{"formula": "(112)[1-10] symmetric tilt grain boundary in C11b MoSi2", "case": "pulled perpendicular to the grain boundary at 0 K, cross-sectional lattice fixed, 42 sites, minimum width 4.5 Å, boundaries spaced 14 Å, plane waves to 450 eV, strain counted from the clean bicrystal", "xc": "r2SCAN", "remark": "not fully relaxed", "radius of the largest cavity at a strain of 12%, from its centre to the nearest nucleus [Å]": 2.7, "largest lateral slip between neighbouring atoms at 12% strain [Å]": 0.5}